Computed values

compound, symmetry, case, theory, remark, result, experiment
Fe6In2SnPb3, "Imm2, No. 44", at 9 GPa, HSE06, not the ground state, V/N 19 Å^3/atom, -
TaMo2Ni, R-3m, -, r²SCAN+rVV10, -, "near-Fermi-level density of states (DOS, window half-width ≈ 0.2 eV) 0.884 states/eV per atom; average electron speed at the Fermi level 3.992 10⁵ m/s", -
Hf4VC2N3, I4mm, -, r²SCAN, -, V/N 11 Å^3/atom, -
Zn2P2O7, "P2_1/c, No. 14", -, SCAN, doubtful: it includes the strain energy of another functional's geometry, ΔE_f -2.2 eV/atom, "Zn2P2O7 (C2/c): formation enthalpy -600 kcal/mol, or -2.365 eV/atom (single crystal, 298.15 K)"
SrMg2Ag4, "I4/mmm, No. 139", +1% uniaxial strain parallel to [110], r²SCAN, -, "E_strained − E_unstrained 0.460 meV per atom; σ (uniaxial, tension positive) 0.711 GPa", -
Nb3VSe10, "Pm, No. 6", -, PBEsol, -, V/N 25 Å^3/atom, -
V2O, "P-3m1, No. 164", -, LAK, -, "near-Fermi-level density of states (DOS, window half-width ≈ 0.2 eV) 0.684 states/eV per atom; average electron speed at the Fermi level 2.505 10⁵ m/s", -
SnSe, "P6_3mc, No. 186", -, HSE06, doubtful: it includes the strain energy of another functional's geometry, ΔE (vs. I4/mmm phase) 94.68 meV per atom, -
MgSn2Se3, C2/m, C2/m order, HSE06, -, ΔE relative to the Immm configuration -0.973 meV per atom, -
CoCu3, "I4/mmm, No. 139", -, PBEsol, -, elastic stiffness coefficient c33 220.9 GPa; elastic stiffness coefficient c44 110.4 GPa; Poisson's ratio (Voigt–Reuss–Hill average) 0.327; longitudinal wave speed c_L in a polycrystal 5.408 km/s; transverse acoustic velocity v_T in polycrystalline form 2.740 km/s; elastic Debye temperature θ_D 409.9 K, -
NbMoAl6, "Cmmm, No. 65", -, PET-OMAD-S (machine-learned potential), -, V/N 15 Å^3/atom, -
Tm2PdPtBi2, "P-4m2, No. 115", at the lattice parameters of Tm2PdPtSb2, PBEsol, -, mean NN distance 2.813 Å; average Bi-site bond length (4 nearest neighbors) 2.822 Å, -
LaO2, "Fm-3m, No. 225", -, r²SCAN-L, -, "near-Fermi-level density of states (DOS, window half-width ≈ 0.2 eV) 1.997 states/eV per atom; average electron speed at the Fermi level 1.520 10⁵ m/s", -
La5InSe4, I4/m, -, TM, -, "near-Fermi-level density of states (DOS, window half-width ≈ 0.2 eV) 0.471 states/eV per atom", -
PuAl3, Pm-3m, "+4.5% biaxial strain in the (001) plane, other dimensions held", MACE-MPA-0 (machine-learned potential), -, maximum zone-centre phonon frequency ω_max of the modelled cell 202.6 1/cm; E_strained − E_unstrained 40.08 meV per atom; mean biaxial stress (tension positive) 6.569 GPa, -
C8H6N2O2S4, "P-1, No. 2", at 1.5 GPa, HSE06+D3(BJ), -, calculated minimum direct energy gap 1.763 eV; hole effective mass (harmonic mean over directions) 0.626 m₀, -
Pb2ZrSnO6, "Pm, No. 6", -, r²SCAN, -, electron effective mass 0.43 m₀, -
GeSe, "F-43m, No. 216", -, r²SCAN+rVV10, -, crystallographic density D_x 4.111 g/cm³; mean NN distance 2.709 Å; unit-cell edge length a 6.257 Å; smallest separation between any germanium atom and another atom 2.709 Å, GeSe (Pnma): density 5.6 g/cm³
Sn2Si5C, "P3m1, No. 156", -, MACE-MPA-0 (machine-learned potential), -, isotropic shear modulus μ (Hill approximation) 17.92 GPa; E_Hill 49.27 GPa; elastic stiffness coefficient c11 74.69 GPa; elastic stiffness coefficient c12 46.20 GPa; elastic stiffness coefficient c13 64.71 GPa; elastic stiffness coefficient c33 133.9 GPa, -
MnAsS4, "C2/m, No. 12", uud spin arrangement, r²SCAN+rVV10, -, highest spin magnetic moment among all atomic sites 2.813 Bohr magnetons; energy relative to the ferromagnetically initialized state 42.70 meV per Mn atom, -
B19 TiPd, Pmma, -3.6% uniaxial strain along [100], HSE06, -, "near-Fermi-level density of states (DOS, window half-width ≈ 0.2 eV) 0.705 states/eV per atom; average electron speed at the Fermi level 3.852 10⁵ m/s; E_strained − E_unstrained 11.41 meV per atom; σ (uniaxial, tension positive) -6.779 GPa", -
CuIn4AlTe8, P-42m, -, PET-OMat-S (machine-learned potential), -, V/N 35 Å^3/atom, -
Ga4Se3S, Cm, +0.75% shear strain between [010] and [100], rev-vdW-DF2, -, calculated E_gap 0.8 eV, -
MgCo6GaC2, "Fm-3m, No. 225", magnetic ordering: ferromagnetic, PBEsol, -, "near-Fermi-level density of states (DOS, window half-width ≈ 0.2 eV) 0.724 states/eV per atom; spin polarization around the Fermi energy -28.69 %; highest spin magnetic moment among all atomic sites 0.171 Bohr magnetons", -